Q: What does r2SCAN meta-GGA give for C at the coincidence interface of Cu(111) with O-terminated α-quartz SiO2(0001) (one solute atom per 0.66 nm², matched at 4:1 surface cells, rotated by 0°, SiO2 strained by 2.8% and 2.8%) (remark: not checked against measurements; an idealized interface, with no sites tried inside the SiO2; a lower, rearranged form isn't counted)?
A: The impurity segregation energy at the preferred site with respect to an interstitial position in bulk Cu (negative = exothermic) is -0.49 eV.

Q: What does RPBE give for C at the Σ11 (332)[1-10] symmetric tilt grain boundary in fcc Cu (one solute atom per 1.20 nm²) (remark: the same calculation in r2SCAN missed its lab check)?
A: The impurity segregation energy at the preferred site with respect to an interstitial position in bulk Cu (negative = exothermic) is -0.64 eV.

Q: What does r2SCAN meta-GGA give for O segregant at the N-terminated Cu(111)/TiN(111) coincidence interface (substituting for Cu 1.7 Å from the interface plane, one solute atom per 0.66 nm², matched at 4:3 surface cells, rotated by 30°, TiN strained by -2.4% and -2.4%) (remark: not checked against measurements; an idealized interface, with no sites tried inside the TiN)?
A: The E_seg relative to an interstitial site in bulk Cu (negative if bound) is -0.40 eV.

Task: estimate the r2SCAN meta-GGA result for C at the coincidence interface of Cu(111) with N-terminated wurtzite AlN(000-1) (most stable interstitial site, one solute atom per 0.72 nm², matched at 13:9 surface cells, rotated by 13.9°, AlN strained by -2.2% and -2.2%) (remark: not checked against measurements; an idealized interface, with no sites tried inside the AlN).
Answer: E_seg relative to an interstitial site in bulk Cu (negative if bound) -0.58 eV